{"formula": "NiZn2Cu4", "sg": "R3m, No. 160", "xc": "DFT-LDA", "D(E) averaged from about 0.2 eV below to about 0.2 eV above E_F [states/eV per atom]": 0.438}
{"formula": "InTe", "sg": "Fm-3m, No. 225", "case": "-2.4% uniaxial strain along [111]", "xc": "HSE06 hybrid DFT", "D(E) averaged from about 0.2 eV below to about 0.2 eV above E_F [states/eV per atom]": 0.431, "average electron speed at the Fermi level [10⁵ m/s]": 10.56}
{"formula": "Ir2Ag3Cu2", "sg": "C2/m, No. 12", "xc": "TM", "D(E) averaged from about 0.2 eV below to about 0.2 eV above E_F [states/eV per atom]": 0.934}
{"formula": "Ni2FeCo", "sg": "I-4m2", "xc": "HSE03", "D(E) averaged from about 0.2 eV below to about 0.2 eV above E_F [states/eV per atom]": 0.351, "DOS spin polarization near E_F [%]": -39.70, "maximum local spin moment [μB]": 3.273}
{"formula": "Pt2PdMn3", "sg": "P3m1, No. 156", "xc": "HSE12", "remark": "not the ground state", "D(E) averaged from about 0.2 eV below to about 0.2 eV above E_F [states/eV per atom]": 0.353, "DOS spin polarization near E_F [%]": -23.53, "maximum local spin moment [μB]": 4.441}
{"formula": "AuCu", "sg": "Pm-3m, No. 221", "xc": "HSE06 hybrid DFT", "D(E) averaged from about 0.2 eV below to about 0.2 eV above E_F [states/eV per atom]": 0.229, "average electron speed at the Fermi level [10⁵ m/s]": 15.59}
{"formula": "Mn2Fe3Pd2Ni3", "sg": "P4/mmm, No. 123", "case": "on the lattice of Mn2Fe3Co2Ni3", "xc": "HSE06 hybrid DFT", "D(E) averaged from about 0.2 eV below to about 0.2 eV above E_F [states/eV per atom]": 0.319, "DOS spin polarization near E_F [%]": -38.48, "maximum local spin moment [μB]": 3.750}
{"formula": "CrIr7", "sg": "Fm-3m, No. 225", "case": "+3% biaxial strain in the (111) plane", "xc": "DFT-LDA", "D(E) averaged from about 0.2 eV below to about 0.2 eV above E_F [states/eV per atom]": 0.941, "DOS spin polarization near E_F [%]": 11.47, "maximum local spin moment [μB]": 1.594, "magnetocrystalline anisotropy constant K (K > 0 for an easy axis) [MJ/m³]": 0.239, "element-resolved orbital moment for the most magnetic element [μB]": 0.070, "energy relative to the unstrained structure [meV per atom]": 59.05}
{"formula": "Au2CuSn", "sg": "Fm-3m, No. 225", "xc": "rev-vdW-DF2", "D(E) averaged from about 0.2 eV below to about 0.2 eV above E_F [states/eV per atom]": 0.266, "average electron speed at the Fermi level [10⁵ m/s]": 8.833}
{"formula": "La2AgGa", "sg": "Fm-3m, No. 225", "xc": "SG4", "D(E) averaged from about 0.2 eV below to about 0.2 eV above E_F [states/eV per atom]": 1.100, "average electron speed at the Fermi level [10⁵ m/s]": 2.819, "VRH shear modulus G [GPa]": 16.54, "VRH Young's modulus [GPa]": 45.20, "elastic stiffness coefficient c11 [GPa]": 65.91, "elastic stiffness coefficient c12 [GPa]": 51.27}
{"formula": "Ni4GeS4Se", "sg": "R3m, No. 160", "xc": "N12", "D(E) averaged from about 0.2 eV below to about 0.2 eV above E_F [states/eV per atom]": 0.604}
{"formula": "In5N2Sb3", "sg": "Imm2, No. 44", "case": "-0.8% uniaxial strain along [010]", "xc": "r2SCAN meta-GGA", "D(E) averaged from about 0.2 eV below to about 0.2 eV above E_F [states/eV per atom]": 0.223, "energy relative to the unstrained structure [meV per atom]": 0.479, "applied uniaxial stress (σ > 0 for tension) [GPa]": -0.591}
{"formula": "TiCoCuNi", "sg": "F-43m, No. 216", "xc": "r2SCAN meta-GGA", "remark": "doubtful: a missing or small moment may come from starting with too little spin, or none", "D(E) averaged from about 0.2 eV below to about 0.2 eV above E_F [states/eV per atom]": 0.849, "average electron speed at the Fermi level [10⁵ m/s]": 2.100}
{"formula": "rock-salt YSb", "xc": "DFT-LDA", "D(E) averaged from about 0.2 eV below to about 0.2 eV above E_F [states/eV per atom]": 0.148}
{"formula": "NbVS2Se2", "sg": "P-3m1", "xc": "r2SCAN+rVV10", "D(E) averaged from about 0.2 eV below to about 0.2 eV above E_F [states/eV per atom]": 0.551, "DOS spin polarization near E_F [%]": 39.47, "maximum local spin moment [μB]": 1.278, "element-resolved orbital moment for the most magnetic element [μB]": -0.024}
{"formula": "CoIn8", "sg": "P-62m, No. 189", "case": "+0.75% biaxial strain in the (0001) plane", "xc": "r2SCAN meta-GGA", "D(E) averaged from about 0.2 eV below to about 0.2 eV above E_F [states/eV per atom]": 0.422, "average in-plane stress (tensile positive) [GPa]": 0.313}